Simulation summary

| compound | case | theory | remark | result |
|---|---|---|---|---|
| Rh self-diffusion along the coincidence interface of Rh(111) with N-terminated WC-type TaN(0001) | matched at 16:13 surface cells, rotated by 13.9°, TaN strained by 1.5% and 1.5% | PBEsol | the same calculation in r2SCAN missed its lab check; an idealized interface; may depend on the cell's width | activation energy difference relative to bulk diffusion, along the easiest direction -1.75 eV |
| Ge transport along the Σ9 (221) symmetric [1-10]-tilt grain boundary in face-centered cubic Au | - | r2SCAN | this method missed its lab check; may depend on the cell's width | activation energy difference relative to bulk diffusion, along the easiest direction -0.17 eV; activation energy of the triple product sδD_gb minus that of bulk diffusion (easiest direction) -0.51 eV |
| titanium self-diffusion along the symmetric [1-210] tilt grain boundary on the (10-11) plane in hcp Ti | - | PBEsol | the same calculation in r2SCAN missed its lab check; not relaxed in its magnetic state | activation energy difference relative to bulk diffusion, along the easiest direction -1.05 eV |
| diffusive transport of copper along the Σ3[1-10](112) symmetric tilt GB in aluminum (fcc) | - | PBEsol | the same calculation in r2SCAN missed its lab check; may depend on the cell's width | activation energy difference relative to bulk diffusion, along the easiest direction -0.67 eV; activation energy of the triple product sδD_gb minus that of bulk diffusion (easiest direction) -0.91 eV |